Simulation summary

When TiRh(11-20) (P-6m2) (8.6 Å slab) is calculated with PBEsol, the work function is 4.0 eV.
We ran PBE+rVV10L on a (001)-cut slab of PtCu2Al2 (~13 Å thick ({110} of the parent tetragonal lattice), outermost Cu replaced by Ag) and found that its work function is 3.8 eV.
When titanium monosilicide(010) (Cmmm) (16.5 Å slab) is calculated with PBEsol, the work function is 3.7 eV.
When ScTaRu2(110) (Fm-3m) (4.4 Å slab) is calculated with PBEsol, the work function is 4.2 eV.